When monoclinic Na2PuS3 (#12) is calculated with DFT (r2SCAN), the net magnetization is 0.7 μ_B/atom.

We ran r2SCAN+rVV10 shifted to the HSE06 gap on orthorhombic Fr2Pt3Te4 (#69) and found that its long-wavelength refractive index is 2.87, its high-frequency relative permittivity is 8.25, its n(589 nm) is 3.50, its birefringence Δn at long wavelengths is 0.071, its birefringence Δn at 589 nm is 0.177 and its direct-transition absorption onset at α = 1 × 10⁴ cm⁻¹ is 1.95 eV.

We ran r2SCAN+rVV10 on triclinic C15H19NO4 (#2) and found that its N 2p orbital occupancy per atom is 3.7 and its nitrogen 2p band centre (filled states only, valence band top at zero) is -6.38 eV.

When RbBiCoCl6 (C2) is calculated with r2SCAN+U+rVV10, the magnitude of the Co spin magnetic moment with spin-orbit coupling is 2.69 Bohr magnetons and the net spin moment with SOC is 3.00 μB per formula unit.